First-principles data

SiO2(101) (α-cristobalite, 4.9 single silanols/nm²), band of the Si-O stretch of OH bonded to Si (mixed with the motion of the slab's own bonds; the lower in wavenumber of 2 such; 2 modes per cell) at the reacting site after the step O-H* + SiMe3(OMe) → O-SiMe2(OMe)* + CH4, computational cell 1.6 nm² in area
functional: GGA-PBEsol
remark: such values missed their lab check in r2SCAN+rVV10; the product may have lower forms
harmonic vibrational frequency (intensity-weighted average): 917 cm^-1